{"compound": "orthorhombic Mn2GeSe4", "space_group": "Cmmm", "method": "PBEsol", "remark": "not the ground state", "formation energy [eV per atom]": -0.27}
{"compound": "tetragonal CaAc2O4", "space_group": "I4/mmm", "method": "r2SCAN", "remark": "doubtful", "hole mass (harmonic mean over directions) [m_e]": 0.961}